Calculated properties

According to r2SCAN+D3(BJ), C$_7$H$_{10}$O$_5$ (P2$_1$, #4) (at 1 GPa) (remark: without LO-TO splitting) has a top zone-centre optical mode of 3303 cm⁻¹.
At the DFT (PBEsol) level, Sc2IrCo (P4/mmm) (remark: without LO-TO splitting) shows a top zone-centre optical mode of 292 cm⁻¹.
At the DFT (PBEsol) level, alpha-caesium lead chloride (remark: without LO-TO splitting) shows a top zone-centre optical mode of 135 cm⁻¹.
According to r2SCAN+D3(BJ)-ATM, C$_8$H$_7$BrSe$_2$ (P-1, #2) (remark: without LO-TO splitting) has a top zone-centre optical mode of 3233 cm⁻¹.
At the PET-OMat-S (machine-learned potential) level, VNi7 (Fm-3m) (remark: without LO-TO splitting) shows a top zone-centre optical mode of 297 cm⁻¹.
According to DFT (PBEsol), hafnium germanate (P-4m2, #115) (remark: without LO-TO splitting) has a top zone-centre optical mode of 734 cm⁻¹.
According to PET-OMat-S (machine-learned potential), BaPbAu$_2$As$_2$ (P-3m1, #164) (remark: without LO-TO splitting) has a top zone-centre optical mode of 140 cm⁻¹.
At the DFT (PBEsol) level, strontium boride (Pm-3m, #221) (-2.25% uniaxial strain along [110], other dimensions held) (remark: without LO-TO splitting) shows a top zone-centre optical mode of 1265 cm⁻¹.
According to MACE-MPA-0 (machine-learned potential), U$_2$PtC$_2$ (I4/mmm, #139) (remark: without LO-TO splitting) has a top zone-centre optical mode of 514 cm⁻¹.
At the EAM (force field) level, CuNi5Al2 (I4/mmm) (remark: without LO-TO splitting) shows a top zone-centre optical mode of 341 cm⁻¹.
At the r2SCAN+D3(BJ) level, HfW2Se8 (P-3m1) (remark: without LO-TO splitting) shows a top zone-centre optical mode of 347 cm⁻¹.
According to PET-OMAD-S (machine-learned potential), ZnMg$_2$S$_2$Se (C2, #5) (remark: without LO-TO splitting) has a top zone-centre optical mode of 360 cm⁻¹.
At the DFT (PBEsol) level, Hf$_4$Pt$_3$Au (Pm, #6) (remark: without LO-TO splitting) shows a top zone-centre optical mode of 165 cm⁻¹.
According to GFN1-xTB (tight binding), elemental silicon (C2/m, #12) (+2.4% biaxial strain in the (010) plane) (remark: without LO-TO splitting) has a top zone-centre optical mode of 431 cm⁻¹. As measured, unstrained Si (diamond, Fd-3m) has a highest zone-centre phonon of 520.2 cm⁻¹ (single crystal, 298 K, Raman scattering).
According to DFT (PBEsol), ordered InP$_{0.5}$Sb$_{0.5}$ (P3m1, #156) (remark: without LO-TO splitting) has a top zone-centre optical mode of 307 cm⁻¹.
According to PET-OMat-S (machine-learned potential), FeNi$_2$Co$_2$Pt$_4$ (Cm, #8) (remark: without LO-TO splitting) has a top zone-centre optical mode of 231 cm⁻¹.
According to SevenNet-l3i5 (machine-learned potential), magnesium antimonate (P-31m, #162) (remark: without LO-TO splitting) has a top zone-centre optical mode of 630 cm⁻¹.
According to MACE-MPA-0 (machine-learned potential), Ca$_2$ReO$_4$ (I4/mmm, #139) (remark: without LO-TO splitting) has a top zone-centre optical mode of 771 cm⁻¹.
At the DFT (PBEsol) level, Au$_3$Sn (Fm-3m, #225) (remark: without LO-TO splitting) shows a top zone-centre optical mode of 109 cm⁻¹.
According to PET-OMat-S (machine-learned potential), VFeCoRh (Pmmm, #47) (remark: without LO-TO splitting) has a top zone-centre optical mode of 257 cm⁻¹.
According to MACE-MPA-0 (machine-learned potential), Nb$_4$W$_2$CoPt (R-3m, #166) (remark: without LO-TO splitting) has a top zone-centre optical mode of 210 cm⁻¹.
According to PET-OMAD-S (machine-learned potential), Hf$_3$InN (Pm-3m, #221) (remark: without LO-TO splitting) has a top zone-centre optical mode of 546 cm⁻¹.
According to DFT (PBEsol), MnPt$_4$Li$_3$ (Pmmm, #47) (remark: without LO-TO splitting) has a top zone-centre optical mode of 433 cm⁻¹.
According to SevenNet-l3i5 (machine-learned potential), Sc$_2$In$_3$BN$_6$ (P3m1, #156) (remark: without LO-TO splitting) has a top zone-centre optical mode of 623 cm⁻¹.
According to DFT (PBEsol), HgInAsS (R3m) (remark: without LO-TO splitting) has a top zone-centre optical mode of 275 cm⁻¹.
At the PET-OMat-S (machine-learned potential) level, Al3In2N2Sb3 (Cm) (remark: without LO-TO splitting) shows a top zone-centre optical mode of 668 cm⁻¹.
At the MACE-MPA-0 (machine-learned potential) level, MgSnHfO4 (Imma) (remark: without LO-TO splitting) shows a top zone-centre optical mode of 624 cm⁻¹.
According to PET-OMAD-S (machine-learned potential), Sr$_2$Pd$_2$Ag (P4/mbm, #127) (remark: without LO-TO splitting) has a top zone-centre optical mode of 166 cm⁻¹.
At the PET-OMat-S (machine-learned potential) level, ZrCo2Sb (P63/mmc) (remark: without LO-TO splitting) shows a top zone-centre optical mode of 241 cm⁻¹.
According to PET-OMAD-S (machine-learned potential), PbSn$_2$ZnTe$_4$ (P4mm, #99) (remark: without LO-TO splitting) has a top zone-centre optical mode of 132 cm⁻¹.
At the PET-OMat-S (machine-learned potential) level, Pd$_2$PtC$_2$ (C2, #5) (remark: without LO-TO splitting) shows a top zone-centre optical mode of 635 cm⁻¹.
According to DFT (PBEsol), Ta$_3$PdIr$_2$ (P4/mmm, #123) (remark: without LO-TO splitting) has a top zone-centre optical mode of 185 cm⁻¹.